Calculated properties

When intermetallic Pd3Ag3Au2 in No. 47 is calculated with r²SCAN, the average net Bader charge per Pd atom is -0.05 e, the average net Bader charge per Ag atom is 0.20 e and the average net Bader charge per Au atom is -0.23 e.
When neptunium-237 Mössbauer spectra of lithium barium neptunium nitride (LiBaNpN3) in No. 63 is calculated with r²SCAN, the isomer shift at Np nuclei (NpAl2 standard) is -46 mm/s.
We ran r²SCAN on Cs2AcIO6 in No. 166 and found that its cesium 5p occupation number per atom is 5.9, its cesium 5p band centre (filled states only, valence band top at zero) is -6.94 eV, its actinium 6d occupation number per atom is 1.2, its actinium 6d band centre (filled states only, valence band top at zero) is -3.15 eV, its actinium 5f occupation number per atom is 0.5 and its actinium 5f band centre (filled states only, valence band top at zero) is -2.52 eV.
We ran r2SCAN+rVV10 on BaTe3S6 in No. 36 and found that its electron density-of-states effective mass is 1.1 mₑ, its effective density of states in the conduction band at 300 K is 2.8e+19 cm⁻³, its energy distance from the lowest conduction band to the next is 0.13 eV, its mh is 0.55 mₑ, its density of states effective mass of holes is 1.1 mₑ and its effective density of states for holes at T = 300 K is 2.8e+19 cm⁻³.
When intermetallic WFe4Ni in No. 216 is calculated with r²SCAN, the local magnetic moment on W is -0.93 Bohr magnetons, the local magnetic moment on Fe is 2.22 Bohr magnetons and the local magnetic moment on Ni is 0.41 Bohr magnetons.
We ran r2SCAN+rVV10 shifted to the HSE06 gap on thallium scandium selenide (TlScSe2) in No. 166 and found that its static refractive index n(0) is 2.89, its optical permittivity ε_opt is 8.35, its n(589 nm) is 3.23, its optical birefringence (λ → ∞) is 0.144, its birefringence at 589 nm is 0.198 and its direct optical absorption onset E_onset at 1 μm⁻¹ is 2.49 eV.
We ran r²SCAN on intermetallic BaZn6Al2 in No. 123 and found that its ħω_p (intraband, unscreened) is 5.51 eV, its unscreened plasma energy (minimum over polarisation directions) is 3.60 eV, its first (lowest) plasmon energy is 11.85 eV, its quasi-static Q_LSPR (−ε1/ε2) at 633 nm is 0.42, its total solar absorptance of an opaque surface is 28 % and its visible light transmittance of a 10 nm film is 15 %.
We ran r²SCAN on intermetallic FeRu5Al6 in No. 71 and found that its ρ × λ (worst axis) is 24.9 ×10⁻¹⁶ Ω m².
We ran r²SCAN on Cs3SrPb2F9 in P-3m1 and found that its average Bader volume of Cs is 37.7 Å^3, its average Bader volume of Sr is 16.5 Å^3, its average Bader volume of Pb is 20.9 Å^3 and its average Bader volume of F is 18.1 Å^3.
When dinickel germanide in No. 62 is calculated with r²SCAN, the Re(ε) at 633 nm is -1.4 and the imaginary part of the relative permittivity at 633 nm is 17.
We ran r2SCAN+rVV10 on AsP in No. 156 and found that its L* is 65, its color coordinate a* is 1, its color parameter b* is -2 and its chroma in the CIE L*a*b* colour space is 3.
When NbV3C2As2 in No. 156 is calculated with r²SCAN, the NN V–C separation is 2.08 Å, the NN Nb–C separation is 2.20 Å and the NN V–As separation is 2.53 Å.